Simulation summary

Compound & System & Theory & Remark & In 1s BE shift (initial state only) vs. mean In BE of the defect-free film [eV] & Initial-state contribution to the In 1s binding energy shift, referenced to the same atom with no defect present [eV] \\
\hline
a-InGaZnO$_4$ cooled at a rate of 3 × 10¹² K/s & In atom (bonded to 5 O and 1 H; to 6 O without the defect; 2.04 Å from the defect) at an O vacancy holding two H (charge +2; as one H on metal and a hydroxyl; the missing O was bonded to 2 In and 1 Ga; nearest metals Ga at 1.9 Å, In at 2.0 Å, In at 2.3 Å, Ga at 3.3 Å and Zn at 3.6 Å) & DFT (r2SCAN) & not checked against measurements; a learned potential made the glass; without the cell's charged background, about 0.2 eV higher per unit of positive charge; with the core hole its sign may differ & 0.48 & 0.35 \\